Y7In3N2 (yttrium indium nitride) (space group Cmmm), (110)-oriented surface, a half layer of In termination above Y and YN | r²SCAN | electron work function 3.2 eV
Ca-Ir-In-Sn compound Ca2Ir2InSn3 (space group Cm), (100)-oriented surface, Ca termination above 2 Sn | r²SCAN | electron work function 3.0 eV
FeNb3S6 (iron niobium sulfide) (space group P6322), (10-11)-oriented surface, Nb termination above S, S, Nb, S and Fe | r²SCAN | electron work function 4.0 eV
LaMnNiGe2 (space group I-4m2), (001) surface, ending in Ge over MnNi | r²SCAN | electron work function 4.8 eV
MnAl6 (space group Cmcm), (001) surface, ending in half a plane of Al over MnAl2 | r²SCAN | electron work function 4.3 eV
SrAs3 (space group C2/m), (110) surface, ending in As over Sr | r²SCAN+rVV10 | electron work function 3.8 eV
Er-Pd-Tl compound ErPdTl (space group P-62m), (10-10)-oriented surface, ErPdTl termination above Tl | r²SCAN | electron work function 3.9 eV
Sc3Bi2Te (scandium bismuth telluride) (space group C2/m), (010)-oriented surface, Sc2BiTe termination above Sc2Bi2 | r²SCAN+rVV10 | electron work function 3.6 eV
La-Au compound La2Au (space group Pnma), (101)-oriented surface, Au termination above La | r²SCAN | electron work function 2.9 eV
Ca-Mg-Au compound CaMgAu (space group Pnma), (101)-oriented surface, CaAu termination above Ca | r²SCAN | electron work function 2.9 eV
Zr6CuAs2 (space group P-62m), (11-20) surface, ending in Zr over 2 Zr | r²SCAN | electron work function 3.8 eV
LuCuAs2 (space group P4/nmm), (102) surface, ending in CuAs over Lu | r²SCAN | electron work function 4.1 eV